Computed values

monoclinic CaClO₂Y (C2/m), S atom occupying a Cl lattice site (S_Cl), substitution level 1/6 by PBEsol -> ΔE_sub 3.14 eV
rhombohedral Ba₂LiO₆Ru (R-3m), Ca atom occupying a Li lattice site (Ca_Li), substitution level 1/4 by PBEsol -> ΔE_sub -2.13 eV
hexagonal Co₁₂P₇Y₂ (P-6), Se atom occupying a P lattice site (Se_P) (site 1 of 3), substitution level 1/14 by r2SCAN -> ΔE_sub 1.71 eV
SrPtPd2As (C2/m), Y substituting for Sr, 1 in 6 by PBEsol -> ΔE_sub -0.71 eV
monoclinic As₂BaSb (C2/m), Pb atom occupying a Sb lattice site (Pb_Sb), substitution level 1/8 by LDA (remark: doubtful: it includes the strain energy of another functional's geometry) -> ΔE_sub 0.12 eV
triclinic CdHgSe₂ (P1), Au atom occupying a Hg lattice site (Au_Hg) (site 1 of 2), substitution level 1/8 by optB88-vdW (remark: doubtful: it includes the strain energy of another functional's geometry) -> ΔE_sub 1.06 eV
BaCu2Ga5 (Immm), Ni substituting for Cu, 1 in 8 by PET-OMat-S (machine-learned potential) -> ΔE_sub -0.55 eV
cubic BC₄CuN₄ (P-43m), Sb atom occupying a Cu lattice site (Sb_Cu), substitution level 1/4 by PET-OMat-S (machine-learned potential) -> ΔE_sub 2.70 eV
cubic TeZn (F-43m), Be atom occupying a Zn lattice site (Be_Zn), substitution level 1/16 by HSE06 -> ΔE_sub 0.36 eV
monoclinic MoV₆W₅ (C2/m), Nb atom occupying a W lattice site (Nb_W) (site 2 of 3), substitution level 1/10 by MACE-MPA-0 (machine-learned potential) -> ΔE_sub 0.32 eV
SrI2 (Pbca), Cl substituting for I (3-fold site), 1 in 16 by AM05 -> ΔE_sub -0.78 eV
tetragonal Na₂O₄W (I4₁/amd), Nb atom occupying a W lattice site (Nb_W), substitution level 1/4 by LDA (remark: doubtful: it includes the strain energy of another functional's geometry) -> ΔE_sub 1.68 eV
Zr3SSe5 (P3m1), Sn substituting for Zr (site 1 of 3), 1 in 12 by r2SCAN+rVV10 -> ΔE_sub 4.09 eV
trigonal N₃Ti₂Zr (P-3m1), Pb atom occupying a Zr lattice site (Pb_Zr), substitution level 1/8 by r2SCAN -> ΔE_sub 7.74 eV
trigonal CdHg₂S₈Zn₅ (P3m1), Se atom occupying a S lattice site (Se_S) (site 5 of 8), substitution level 1/24 by MS-B86bl (remark: doubtful: it includes the strain energy of another functional's geometry) -> ΔE_sub 0.10 eV
triclinic Bi₂MnS₄ (P-1), Al atom occupying a Mn lattice site (Al_Mn) (site 2 of 2), substitution level 1/4 by r2SCAN (remark: not the ground state) -> ΔE_sub 0.68 eV
monoclinic BaNaO₆Ta₂ (C2/m), S atom occupying an O lattice site (S_O) (site 2 of 2), substitution level 1/18 by PBEsol -> ΔE_sub 3.87 eV
orthorhombic Ag₂GeSiTe₄ (Fmm2), Ga atom occupying a Ge lattice site (Ga_Ge), substitution level 1/4 by PBEsol -> ΔE_sub -0.40 eV
tetragonal Mg₆Sn₂Sr (P4/mmm), Sb atom occupying a Sn lattice site (Sb_Sn), substitution level 1/8 by LDA (remark: doubtful: it includes the strain energy of another functional's geometry) -> ΔE_sub -0.27 eV
cubic Se₈SiTa₄ (F-43m), Bi atom occupying a Si lattice site (Bi_Si), substitution level 1/4 by HSE06 -> ΔE_sub -0.36 eV
monoclinic Au₄Pd₂Ti (C2/m), Sc atom occupying a Ti lattice site (Sc_Ti), substitution level 1/4 by r2SCAN -> ΔE_sub -1.03 eV
cubic MoNbW₂ (F-43m), Re atom occupying a W lattice site (Re_W) (next to 4 Mo and 4 W), substitution level 1/16 by PBEsol -> ΔE_sub -0.18 eV
enargite-type Cu₃S₄Sb, Ge atom occupying a Sb lattice site (Ge_Sb), substitution level 1/4 by PBEsol -> ΔE_sub -1.06 eV
Ta3Mn (P4/mmm), Zr substituting for Ta (13-fold site), 1 in 24 by HSE06 (remark: doubtful: it includes the strain energy of another functional's geometry) -> ΔE_sub 0.57 eV